Simulation summary

[DFT (r2SCAN)] Bi2GeO5 in Cmc21: mean vibrational wavenumber of the Bi sublattice = 105 cm-1, mean vibrational wavenumber of the Ge sublattice = 290 cm-1, mean vibrational wavenumber of the O sublattice = 403 cm-1
[r2SCAN+rVV10] ordered Bi2Te1.5S1.5 in R3m: √⟨u²⟩ per Cartesian component for Bi at 298 K = 0.117 Å, √⟨u²⟩ per Cartesian component for Te at 298 K = 0.109 Å, √⟨u²⟩ per Cartesian component for S at 298 K = 0.112 Å
[HSE06 with spin–orbit coupling] antimony sulfide in P21/c, holes: thermoelectric power (TEP) at 900 K with doping of 1e+18 per cubic centimetre = 743 μV K⁻¹, thermoelectric power (TEP) at 900 K with doping of 1e+19 per cubic centimetre = 545 μV K⁻¹, thermoelectric power (TEP) at 900 K with doping of 1e+20 per cubic centimetre = 348 μV K⁻¹, thermoelectric power (TEP) at 900 K with doping of 1e+21 per cubic centimetre = 159 μV K⁻¹
[DFT (r2SCAN)] ordered Mg0.75Zn0.25O in Cm (remark: without LO-TO splitting): highest Γ-point phonon frequency = 555 cm-1